First-principles data

zinc blende ZnO with Si on 2.08% of the cation sites and compensating vacancies on 2.08% of the cation sites, stress-free, one quasi-random Zn46SiO48 cell by r2SCAN+rVV10 (remark: not checked against measurements) → total energy difference with respect to the wurtzite phase 19.3 meV per formula unit
flat-held layered hexagonal ZnO containing Se substituents on 2.08% of anion sites, Zn₄₈O₄₇Se cell at its equilibrium lattice parameters by PBEsol (remark: not checked against measurements) → total energy difference with respect to the wurtzite phase 130.4 meV per formula unit
In/La co-doped zinc-blende AlN (12.5% In and 12.5% La, as fractions of cation sites), zero external stress, random alloy modelled by one Al₃₆In₆La₆N₄₈ SQS by LDA (remark: not checked against measurements) → total energy difference with respect to the wurtzite phase 46.7 meV per formula unit
Li-Al co-doped h-BN-like ZnO (16.7% Li, 16.7% Al of cation sites), constrained to be planar, zero external stress, random alloy modelled by one Zn₃₂Li₈Al₈O₄₈ SQS by PBEsol (remark: not checked against measurements) → total energy difference with respect to the wurtzite phase 71.7 meV per formula unit
Li/Si co-doped zinc-blende GaN (8.33% Li and 16.7% Si, as fractions of cation sites), zero external stress, random alloy modelled by one Ga₃₆Si₈Li₄N₄₈ SQS by LDA (remark: not checked against measurements) → total energy difference with respect to the wurtzite phase 51.0 meV per formula unit
Ca/Ti co-doped zinc-blende Al₀.₆₇Sc₀.₃₃N (8.33% Ca and 8.33% Ti, as fractions of cation sites), zero external stress, random alloy modelled by one Al₂₄Sc₁₆Ti₄Ca₄N₄₈ SQS by PBEsol (remark: not checked against measurements) → total energy difference with respect to the wurtzite phase 120.5 meV per formula unit
Li/Ta co-doped zinc-blende AlN (16.7% Li and 16.7% Ta, as fractions of cation sites), zero external stress, random alloy modelled by one Al₃₂Li₈Ta₈N₄₈ SQS by r2SCAN+rVV10 (remark: not checked against measurements) → total energy difference with respect to the wurtzite phase 45.9 meV per formula unit
rock salt AlN with Mg on 25% of the cation sites and Ge on 25% of the cation sites, stress-free, one quasi-random Al24Mg12Ge12N48 cell by r²SCAN (remark: the same calculation in r2SCAN+rVV10 missed its lab check) → total energy difference with respect to the wurtzite phase 380.0 meV per formula unit
rock salt ZnO with S on 8.33% of the anion sites, stress-free, Zn48O44S4 cell by r²SCAN (remark: the same calculation in r2SCAN+rVV10 missed its lab check) → total energy difference with respect to the wurtzite phase 280.1 meV per formula unit
layered hexagonal (held flat) GaN with Be on 25% of the cation sites and Zr on 25% of the cation sites, stress-free, one quasi-random Ga24Be12Zr12N48 cell by HSE06 on r2SCAN+rVV10 geometries (remark: not checked against measurements) → total energy difference with respect to the wurtzite phase 217.9 meV per formula unit
ZB ZnO containing 8.33% manganese (cation basis), zero external stress, random alloy modelled by one Zn₄₄Mn₄O₄₈ SQS by r²SCAN (remark: not checked against measurements; a structure has almost no gap, so the k-mesh may be too coarse) → total energy difference with respect to the wurtzite phase 17.3 meV per formula unit
rock-salt ZnO with 4.17% Si substitution and 4.17% compensating cation vacancies (both per cation site), zero external stress, random alloy modelled by one Zn₄₄Si₂O₄₈ SQS by PBEsol (remark: the same calculation in r2SCAN+rVV10 missed its lab check) → total energy difference with respect to the wurtzite phase 170.6 meV per formula unit
vacancy-compensated Sc-doped ZnO in the layered hexagonal phase, kept flat, with 8.33% Sc and 4.17% vacancies per cation site, zero external stress, random alloy modelled by one Zn₄₂Sc₄O₄₈ SQS by LDA (remark: not checked against measurements) → total energy difference with respect to the wurtzite phase 64.2 meV per formula unit
zb-GaN with 18.8% of the cations replaced by Ca and 6.25% of the N sites left vacant for charge compensation, zero external stress, random alloy modelled by one Ga₃₉Ca₉N₄₅ SQS by r2SCAN+rVV10 (remark: not checked against measurements) → total energy difference with respect to the wurtzite phase 80.6 meV per formula unit
Na/In co-doped zinc-blende ZnO (16.7% Na and 16.7% In, as fractions of cation sites), zero external stress, random alloy modelled by one Zn₃₂Na₈In₈O₄₈ SQS by PBEsol (remark: not checked against measurements) → total energy difference with respect to the wurtzite phase 5.3 meV per formula unit
Mg-Si co-doped h-BN-like Al₀.₆₇Sc₀.₃₃N (2.08% Mg, 2.08% Si of cation sites), constrained to be planar, zero external stress, random alloy modelled by one Al₃₀Sc₁₆SiMgN₄₈ SQS by r²SCAN (remark: not checked against measurements) → total energy difference with respect to the wurtzite phase 85.8 meV per formula unit